{"formula": "amorphous HfO₂ with 6.7 OH/nm²", "case": "reaction SiH3Cl → SiH3* + Cl*, lateral cell area 1.19 nm², under 10 Pa of gas", "xc": "transition-state theory on r²SCAN+rVV10", "remark": "this method missed its lab check on sticking probabilities; a lower path may exist; an adduct forms first, over the path's highest saddle; one patch of a glass that a learned potential made", "Arrhenius Ea of the reaction from the adsorbed state at 250 °C [eV]": 0.01, "log10 of the pre-exponential factor for the reaction from the adsorbed state in s⁻¹ at 250 °C": 12.4, "log10 of the rate constant from the adsorbed state in s⁻¹ at 250 °C": 12.3, "log10(r_fwd / s⁻¹) per site at 250 °C, reverse reaction neglected": 3.5}
{"formula": "clean W(110)", "case": "reaction Hf(MeCp)2Me2 → Hf(MeCp)Me2* + MeCp* (Hf(MeCp)2Me2 = dimethylbis(methylcyclopentadienyl)hafnium) at a full inhibitor layer of bis(dimethylamino)dimethylsilane (bound by SiMe2(NMe2)2 → SiC4H12N* + C2H6N*; 1.3 per nm²), lateral cell area 1.48 nm², under 10 Pa of gas", "xc": "transition-state theory on r²SCAN+rVV10", "remark": "not checked against measurements; from a constrained structure, not a true saddle; the inhibitors move aside, over an unknown barrier; with estimated vibrations", "log10 of the pre-exponential factor for the reaction from the adsorbed state in s⁻¹ at 250 °C": 11.3, "log10 of the rate constant from the adsorbed state in s⁻¹ at 250 °C": -30.0}
{"formula": "bare TiN(100)", "case": "reaction [C4H9S]* + ZnEt2 → Et* + [C4H9S]ZnEt (ZnEt2 = diethylzinc) at a full inhibitor layer of butanethiol (bound by BuSH → C4H9S* + ½ H2; 5.6 per nm²), 1.78 nm² cell, gas at 10 Pa", "xc": "transition-state theory on optB88-vdW//r²SCAN+rVV10", "remark": "not checked against measurements; from a constrained structure, not a true saddle; its electronic state is in doubt; the products lie above the transition state; the reference layer relaxed to a lower form; the top may be a constrained point on the way into the layer; with estimated vibrations", "Arrhenius Ea of the reaction from the adsorbed state at 250 °C [eV]": 1.87, "log10 of the rate constant from the adsorbed state in s⁻¹ at 250 °C": -4.7}
{"formula": "clean Cu(110)", "case": "reaction MoO2Cl2 → MoO2Cl* + Cl* at a full inhibitor layer of aniline (bound by aniline → C6H6N* + ½ H2; 3.7 per nm²), lateral cell area 1.08 nm², under 10 Pa of gas", "xc": "transition-state theory on rev-vdW-DF2//r²SCAN+rVV10", "remark": "not checked against measurements; an inhibitor lifts off the surface, over an unknown barrier; from a constrained structure, not a true saddle; includes a rearrangement of the surface; the inhibitors move aside, over an unknown barrier; the top may be a constrained point on the way into the layer; with estimated vibrations", "log10 of the rate constant from the adsorbed state in s⁻¹ at 400 °C": 0.1}
{"formula": "(101) face of α-cristobalite (SiO₂) bearing 4.9 chlorine atoms per square nanometer", "case": "reaction MoOCl4 → MoOCl3* + Cl* (opening one of the surface's Si-O bonds), A = 1.63 nm² per cell", "xc": "HSE06-D3(BJ)//r²SCAN+rVV10", "remark": "r2SCAN+rVV10 missed its lab check on barriers; a lower path may exist", "activation barrier from the adsorbed state [eV]": 3.54, "apparent barrier (transition state vs. separated reactants) [eV]": 2.95}
{"formula": "clean Co(0001)", "case": "reaction Hf(OiPr)4 → C12H27HfO4* + H* (by C-H scission; Hf(OiPr)4 = tetraisopropoxohafnium), A = 1.47 nm² per cell", "xc": "optB88-vdW//r²SCAN+rVV10", "remark": "r2SCAN+rVV10 missed its lab check on barriers", "activation barrier from the adsorbed state [eV]": 0.84, "apparent barrier (transition state vs. separated reactants) [eV]": -1.41}
{"formula": "bare Ru(0001)", "case": "reaction C5H7N2* + H2O → IMe + OH* at a full inhibitor layer of 1,3-dimethylimidazol-2-ylidene (bound by IMe → C5H7N2* + ½ H2; 3.8 per nm²), 1.57 nm² cell, gas at 10 Pa", "xc": "transition-state theory on rev-vdW-DF2//r²SCAN+rVV10", "remark": "r2SCAN+rVV10 missed its lab check on layers' densities and losses; may be too slow, as its settled product isn't used; the loss may only thin the layer; with estimated vibrations", "log10(r_net / s⁻¹) per site at 150 °C, competing reactions neglected": -15.0, "log10(r_net / s⁻¹) per site at 250 °C, competing reactions neglected": -10.6, "log10(r_net / s⁻¹) per site at 350 °C, competing reactions neglected": -7.6, "log10(r_net / s⁻¹) per site at 450 °C, competing reactions neglected": -5.6}